Computed values

According to r²SCAN ΔSCF, a zinc–tellurium defect pair (Zn_Si–Te_Si) in diamond cubic Si (charge 0, atom: Te with 3 Si at 2.59 Å and 1 Zn at 2.67 Å, part of the defect) (remark: such values missed their lab check, which had only other elements; one k-point can split like atoms by about 0.3 eV) has a Te 3d binding energy minus that of tellurium substituting for silicon in charge state +2 of -1.01 eV, an initial-state contribution to the Te 3d core-level shift relative to substitutional Te on the Si site in charge state +2 of -1.09 eV and a core-hole screening contribution to the Te 3d binding-energy shift with respect to substitutional Te_Si with charge +2 of 0.08 eV.